CoPtAl2 (P4/mmm, No. 123) by DFT-HSE06 (remark: doubtful: it includes the strain energy of another functional's geometry) → energy relative to the composition-weighted average of CoAl and PtAl in their Pm-3m forms 17.22 meV per atom